Q: What does MS-PBEl give for SrAg2Al (R-3m, #166) (remark: doubtful: it includes the strain energy of another functional's geometry)?
A: The energy of formation is -0.30 eV/atom.

Q: What does PET-OMat-S+D3(BJ) (machine-learned potential) give for delafossite AgAlO2 (R-3m, #166) (applied [0001]–[11-20] shear of +3%)?
A: The energy relative to the unstrained cell is 0.563 meV/atom and the shear stress is 0.537 GPa.

Task: estimate the r2SCAN+rVV10+SOC result for B2Al4N3As3 (P3m1, #156).
Answer: volume 13.7 Å³/atom

Q: What does DFT (r2SCAN) give for AlB2-type MgB2 (P6/mmm, #191)?
A: The resistivity times mean free path, ρλ (in the basal plane) is 8.634 10⁻¹⁶ Ω m² and the resistivity times mean free path, ρλ (along c) is 11.04 10⁻¹⁶ Ω m².

Q: What does DFT (r2SCAN) give for HfRhPdZn (I-4m2) (on the lattice of HfRhNiZn)?
A: The density of states within about 0.2 eV of the Fermi level is 0.274 states/eV per atom, the mean Fermi velocity is 7.143 10⁵ m/s, the Drude plasma energy (mean over directions) is 5.198 eV, the Drude plasma energy (in the basal plane) is 2.885 eV, the Drude plasma energy (along c) is 8.025 eV and the resistivity times mean free path, ρλ (mean over directions) is 13.74 10⁻¹⁶ Ω m².

Q: What does WC give for SrPd3Au2 (P6/mmm, #191) (remark: doubtful: it includes the strain energy of another functional's geometry)?
A: The energy of formation is -0.47 eV/atom.

Q: What does hybrid DFT (HSE06) give for L10 MnPd (P4/mmm, #123) (remark: not the ground state)?
A: The net moment is 2.40 μB/atom.

Q: What does DFT-PBEsol give for CsRbHfCl6 (F-43m, #216)?
A: The volume is 29.8 Å³/atom.